According to MACE-MPA-0 (machine-learned potential), Ru₂PtPdSi₄ (Pm, monoclinic) has a cell volume per atom of 14 Å³/atom.
At the MACE-MPA-0 (machine-learned potential) level, LaLuTa₂O₈ (C2, monoclinic) (-3.6% biaxial strain parallel to (100)) shows a cell volume per atom of 12 Å³/atom.
According to DFT-PBE, TaWMo₂As₄ (Pmm2, orthorhombic) has a cell volume per atom of 17 Å³/atom.
According to DFT-r2SCAN, ordered AlAs₀.₅Sb₀.₅ (P4̄m2, tetragonal) (ε_[100] = -2%, uniaxial) has a cell volume per atom of 26 Å³/atom.